Within r²SCAN, Zr6OsPb2 in P-62m is found to have a density of 9.41 g/cm³, an energy above competing phases of 3 meV/atom, a cohesive energy of 5.68 eV/atom and a states at Fermi level of 1.09 per eV per atom.
Within r²SCAN, LiCdGaF6 in No. 149 is found to have a density of 4.75 g/cm³, an energy above competing phases of -15 meV/atom and a cohesive energy of 4.05 eV/atom.
Cs3PdH3 in No. 123 was studied in r²SCAN, where its density equals 4.17 g/cm³, its energy above competing phases equals 44 meV/atom and its cohesive energy equals 2.13 eV/atom.
Within r²SCAN, In2Se3 in No. 11 is found to have a density of 5.34 g/cm³, an energy above competing phases of 14 meV/atom and a cohesive energy of 3.15 eV/atom. Experimentally, In2Se3 (phase not stated) has a density of 5.67 g/cm³ (300 K) and a cohesive energy of 3.05 eV per atom (heats of formation).
CaRe2Si2 in No. 139 was studied in PBEsol, where its density equals 9.16 g/cm³ and its states at Fermi level equals 0.63 per eV per atom.
Within r2SCAN+rVV10, BaMgBiAs in No. 44 is found to have a density of 6.12 g/cm³, a cohesive energy of 3.42 eV/atom and a states at Fermi level of 0.03 per eV per atom.
YbCu2Ge2 in No. 139 was studied in r²SCAN, where its density equals 8.83 g/cm³, its energy above competing phases equals -70 meV/atom, its cohesive energy equals 3.99 eV/atom and its states at Fermi level equals 0.48 per eV per atom.
NaLi2NbSe4 in No. 12 was studied in r2SCAN+rVV10, where its density equals 4.37 g/cm³, its energy above competing phases equals 23 meV/atom and its cohesive energy equals 3.90 eV/atom.
Within r2SCAN+rVV10, Hg3Cd3Sb2Br6 in P-3m1 is found to have a density of 6.20 g/cm³, an energy above competing phases of 47 meV/atom and a cohesive energy of 2.10 eV/atom.
Within r²SCAN, BiGeTe in No. 129 is found to have a density of 7.65 g/cm³, an energy above competing phases of 242 meV/atom, a cohesive energy of 2.72 eV/atom and a states at Fermi level of 0.38 per eV per atom.
Within r²SCAN, RaZn2 in No. 191 is found to have a density of 6.56 g/cm³, an energy above competing phases of 40 meV/atom, a cohesive energy of 1.59 eV/atom and a states at Fermi level of 0.59 per eV per atom.
ScTcB2 in No. 38 was studied in r²SCAN, where its density equals 6.25 g/cm³, its energy above competing phases equals 47 meV/atom, its cohesive energy equals 6.37 eV/atom and its states at Fermi level equals 0.02 per eV per atom.
BeC2N3 in No. 12 was studied in r2SCAN+rVV10, where its density equals 1.71 g/cm³, its energy above competing phases equals 649 meV/atom, its cohesive energy equals 5.41 eV/atom and its states at Fermi level equals 0.10 per eV per atom.
Na4InBr5 in I4/m was studied in vdW-DF-cx, where its density equals 3.51 g/cm³ and its energy above competing phases equals 27 meV/atom.
Cd3(BO3)2 in No. 12 was studied in r²SCAN, where its density equals 5.65 g/cm³, its energy above competing phases equals 205 meV/atom and its cohesive energy equals 4.68 eV/atom.
LaAg5 in No. 216 was studied in r²SCAN, where its density equals 9.17 g/cm³, its cohesive energy equals 3.23 eV/atom and its states at Fermi level equals 0.43 per eV per atom.
Within r²SCAN, LiCuAs in No. 216 is found to have a density of 5.19 g/cm³, an energy above competing phases of 94 meV/atom, a cohesive energy of 3.12 eV/atom and a states at Fermi level of 0.46 per eV per atom.
CaW2O6 in No. 123 was studied in r²SCAN, where its density equals 7.25 g/cm³, its cohesive energy equals 6.44 eV/atom and its states at Fermi level equals 0.27 per eV per atom.
Within vdW-DF3-opt2, NaCl-type SnS is found to have a density of 5.10 g/cm³, an energy above competing phases of 46 meV/atom and a states at Fermi level of 0.01 per eV per atom. As measured, SnS (herzenbergite, GeS type, Pnma) has a density of 5.197 g/cm³ (298 K, X-ray diffraction).
LiMn2Ni2P12 in No. 8 (no spin) was studied in r²SCAN, where its density equals 4.24 g/cm³, its cohesive energy equals 3.78 eV/atom and its states at Fermi level equals 0.494 per eV per atom.
Within r2SCAN+rVV10, TlGeIBr2 in No. 8 is found to have a density of 5.20 g/cm³, an energy above competing phases of 50 meV/atom and a cohesive energy of 2.78 eV/atom.
NbSe2Cl2 in No. 2 was studied in vdW-DF-cx, where its density equals 4.56 g/cm³ and its energy above competing phases equals -2 meV/atom.
Within r2SCAN+rVV10, RbAl3Te5 in No. 8 is found to have a density of 4.33 g/cm³, an energy above competing phases of 26 meV/atom and a cohesive energy of 3.43 eV/atom.
Within r²SCAN, MgZrIr2 in No. 123 is found to have a density of 12.68 g/cm³, an energy above competing phases of 42 meV/atom, a cohesive energy of 6.21 eV/atom and a states at Fermi level of 0.29 per eV per atom.